Simulation summary

We ran DFT-PBE on rhombohedral CuInSe₂(112̄0) [R3m, No. 160] (film 8.2 angstroms in thickness) and found that its surface energy is 0.27 J/m2.